First-principles data

[harmonic transition-state theory on RPBE//rev-vdW-DF2] breakdown of CH3C(C)CH already adsorbed on ruthenium (10-11) into CH3CC* and CH*: lg(k_fwd/s⁻¹) at 200 °C = 6.3, lg(k_fwd/s⁻¹) at 300 °C = 7.4, lg(k_fwd/s⁻¹) at 400 °C = 8.2, log10 of the reverse reaction rate per site in s⁻¹ at unit coverages and 300 °C = 1.2
[harmonic transition-state theory on RPBE//rev-vdW-DF2] SiF3(a) → SiF2(a) + F(a) on the Mo(110) facet: lg(k_fwd/s⁻¹) at 200 °C = 6.1, lg(k_fwd/s⁻¹) at 300 °C = 7.3, lg(k_fwd/s⁻¹) at 400 °C = 8.2, log10 of the reverse reaction rate per site in s⁻¹ at unit coverages and 300 °C = 9.5
[harmonic transition-state theory on RPBE//rev-vdW-DF2] CH3CH(CH3)OH(a) → CH3CH(CH3)O(a) + H(a) on the Rh(111) facet: lg(k_fwd/s⁻¹) at 200 °C = 4.8, lg(k_fwd/s⁻¹) at 300 °C = 6.2, lg(k_fwd/s⁻¹) at 400 °C = 7.2, log10 of the reverse reaction rate per site in s⁻¹ at unit coverages and 300 °C = 5.8, base-10 logarithm of the reactive sticking coefficient at 300 °C = -11.3